| formula | symmetry | system | functional | remark | result |
|---|---|---|---|---|---|
| C15H12Br2N2O3 | Cc | O vacancy, site 4a at 0.46 0.21 0.63, in equilibrium with the phases into which the crystal would decompose | r2SCAN+rVV10 with HSE06 band edges | Its formation energy is below zero at every Fermi level, so either the crystal takes up this defect in bulk, or a competing phase that would limit it isn't listed | formation energy with Fermi level at valence band top (charge 0) -0.31 eV |
| HgIn4P4S | R3m | P vacancy, Wyckoff site 3a, (x, y, z) = (0, 0, 0.05), atomic chemical potentials minimizing the defect formation energy | r2SCAN+rVV10 with HSE06 band edges | - | formation energy with Fermi level at valence band top (charge +3) 1.16 eV |